With r2SCAN + T-matrix, we obtain for cadmium substituting for carbon (Cd<sub>C</sub>) in β-SiC (in the q = +4 charge state) (remark: not checked against measurements; the defect's scattering is probably a little low; a charged defect's resonance can depend on the cell's size) a lowest resonance frequency in phonon scattering from the phase shifts, including broad resonances of 1.7 THz.